r²SCAN on HSE06 geometries gives a pair made of the O interstitial and the vacancy in diamond cubic Si (Fd-3m, #227) (charge +1, spin 1/2, about C2v symmetry, nucleus: Si with 4 Si at 2.33 to 2.38 Å, 2.33 Å from the atom with the most spin, mean of 2 alike) (remark: the isotropic part lacks core polarization) a ²⁹Si isotropic hf coupling (A_xx + A_yy + A_zz)/3 of 6.74 MHz and an anisotropic HF interaction constant b for ²⁹Si (defined by A∥ = a + 2b) of 0.86 MHz.